{"formula": "2H-molybdenum(IV) selenide", "case": "N interstitial", "xc": "r2SCAN+rVV10", "shortest N–Se bond length, q = 0 [Å]": 1.88, "shortest N–Se bond length, q = -1 [Å]": 1.87}